Computed values

Crystal, Space group, System, Theory, Remark, Result
CaTaN₂, R-3m, -, r2SCAN, -, N(E) within ~0.4 eV of EF 0.313 states/eV per atom
Pb3SnSSe3, Cm, "(010) surface, 4.2 Å film", HSE12+SOC, -, calculated minimum direct band gap 2.052 eV
chalcopyrite Ga₀.₅Al₀.₅As (1 1 0), -, thickness t = 10.0 Å, LDA, -, CBM depth below vacuum 4.42 eV
IrSn, P-3m1, "ruthenium replacing iridium, site fraction 1/18", GAM, doubtful: it includes the strain energy of another functional's geometry, substitution energy E_sub 0.70 eV